{"formula": "AlN (aluminum nitride)", "sg": "P63mc", "case": "Ga_Al at the perfect basal screw dislocation, Burgers vector 1/3⟨11-20⟩, line along ⟨11-20⟩, core structure: shuffle set, in the middle of a six-membered ring, one defect per 12.4 Å of line", "xc": "r2SCAN", "Ga nearest-neighbour distance at the dislocation core (q = 0) [Å]": 1.97, "Loewdin partial charge of the gallium atom at the dislocation core, for overall defect charge 0 [e]": 0.86, "core-centre distance of the minimum-energy site, charge 0 [Å]": 1.3, "ΔV/V (Voronoi) of its most favorable site in the clean core (q = 0) [%]": 3.4}